Calculated properties

Compound  Space group  System  Method  Remark  Result
Al3Ta  I4/mmm  randomly placed Al vacancies, D022 structure, 6.2 per 100 lattice sites, or 8% of the Al sites, atoms at rest, averaged over directions  r2SCAN + Kubo-Greenwood on PBEsol geometries  not checked against measurements; unreliable and perhaps mostly an artifact, as the method gives even the perfect crystal a sizable resistivity; the host has few or slow carriers, so it may be off severalfold; spin-orbit coupling, which is left out, would probably raise it  ρ_res 140 μΩ cm; ρ_res/c (c = defect concentration) 22 μΩ cm per % of sites
Ru2NbAl  Fm-3m  (111) top surface, current in that plane and perpendicular to [10-1], single crystal with fully diffuse surfaces  r2SCAN + a Boltzmann size-effect model  not checked against measurements; its bulk resistivity comes from a calculation that missed its lab check; it has a gap in HSE06, so may be no metal  electrical resistivity as a 5 nm thin film at 295 K 279 μΩ cm; electrical resistivity as a 10 nm thin film at 295 K 175 μΩ cm; electrical resistivity as a 20 nm thin film at 295 K 117 μΩ cm
one F atom replacing one O atom in amorphous In-Ga-Zn oxide (In:Ga:Zn atomic ratio 2:2:1)  -  on a threefold O site with In neighbors at 2.05, 2.07 and 2.14 Å in the pristine host, Fermi energy at the conduction band edge, with respect to ½F2 and ½O2  DD-PBE0  a learned potential made the glass; not checked against measurements; one site in one model  formation energy of the defect in the +1 charge state -0.65 eV
LaNi  Cmcm  r2SCAN structure, axes a < c < b  r2SCAN + Boltzmann transport with a constant relaxation time  this method missed its lab check on Hall coefficients for a constant mean free path; so anisotropic that a polycrystal's value can lie far from the mean  ordinary Hall coefficient for B ∥ a and ω_cτ ≪ 1 at 295 K (R_H < 0 for electrons) -2.10 ×10⁻¹⁰ m³/C; normal Hall coefficient at 295 K (low field along b, negative for n-type conduction) 0.008 ×10⁻¹⁰ m³/C; ordinary Hall coefficient R_0 in the low-field limit (T = 295 K, H ∥ c, negative for electrons) -0.939 ×10⁻¹⁰ m³/C; ordinary Hall effect (OHE) coefficient averaged over orientations at 295 K (weak field, negative for electrons) -1.01 ×10⁻¹⁰ m³/C
gas-phase dissociative ionization e⁻ + Pt(MeCp)Me3 → PtMe3⁺ + MeCp + 2 e⁻  -  -  PBE0-D3(BJ)//ωB97X-D3(BJ)  not checked against measurements  0 K thermochemical threshold energy 9.65 eV
amorphous In-Ga-Zn oxide (In:Ga:Zn = 5:1:6)  -  In atom (neighbours O at 2.11, 2.12, 2.13, 2.15 and 2.25 Å; nearest metal Zn at 2.99 Å; 2.02 Å from the defect) at an O vacancy holding one H (charge 0; as H on metal; the missing O was bonded to 2 In and 2 Zn; nearest metals In at 1.8 Å, In at 2.0 Å, In at 2.5 Å, Zn at 2.5 Å and Zn at 2.8 Å)  r2SCAN  not checked against measurements; a learned potential made the glass; it may ionize in a larger cell; this method's Ga and In couplings were 30 to 70% too small in two measured radicals; the isotropic part lacks core polarization; this form is never the stable one in HSE06  A_iso(¹¹⁵In) 790 MHz; smallest-magnitude eigenvalue of the In-115 hyperfine matrix 750 MHz; ¹¹⁵In hyperfine interaction along the principal axis of second-strongest coupling 753 MHz; ¹¹⁵In A-tensor principal value (largest by absolute value) 866 MHz
gas-phase oxidative addition IrCp + SiH2Cl2 → IrH(SiHCl2)Cp  -  -  CCSD(T)//ωB97X-D3(BJ)  the same calculation in ωB97M-V missed its lab check on transition metals' reaction enthalpies; strong spin-orbit coupling is left out  Δ_rH(298 K) -371.6 kJ mol⁻¹
H-covered Si(001)-2×1  -  reaction SiH3(g) + H* → SiH4(g) (abstraction by a radical) at a surface Ge atom next to Si, 2.36 nm² cell  HSE06-D3(BJ)//r2SCAN+rVV10 with a ωB97M-V cluster correction  r2SCAN+rVV10 missed its lab check on barriers; no saddle was found  overall energy barrier including desorption (largest rise from any state to a later one) 0.30 eV
In2O3 in the amorphous phase  -  O atom (bonded to 3 In at 2.05 to 2.16 Å), pristine structure from quench run 3  r2SCAN  such values missed their lab check; a learned potential made the glass  ¹⁷O QCC (C_Q) 5.60 MHz; η (EFG) 0.23
aqueous [Fe(C4H4O6)(H2O)4]⁺  -  octahedral, sextet, ligand bound by 1 alcohol O and 1 carboxyl O, protonated at alcohol O and carboxyl O; ligand, in any protonation state: L-tartrate  B3LYP-D4/C-PCM with no outer waters  -  d(O–H) of the most positively charged hydrogen 0.972 Å; zero-point energy 504.3 kJ mol⁻¹; number of atoms coordinated to Fe 6
polar orthorhombic (Pca21) Hf0.5Zr0.5O2 with Y on 3.12% of the cation sites, Ga on 3.12% of the cation sites and compensating vacancies on 1.56% of the O sites  -  stress-free, one quasi-random Hf15Zr15YGaO63 cell, uniform polarization reversal through the tetragonal structure  r2SCAN+rVV10  this method missed its lab check; real films switch at far lower fields  intrinsic coercive field from the maximum slope of the switching path, forward 9.2 MV/cm; theoretical intrinsic coercivity from the steepest slope of the polarization-reversal path, backward 5.9 MV/cm
Al/1T-SnS2 monolayer with one upper-face S monovacancy (one Al atom, no substrate)  -  activated state for permeation through the membrane  r2SCAN+rVV10  the highest hop lies on one face, not in the crossing  z coordinate relative to the sheet's mid-plane 2.48 Å; Q_B(Al) 1.05 e; r_min(Al–S) 2.37 Å; r_min(Al–Sn) 2.89 Å; E_def(sheet) 0.54 eV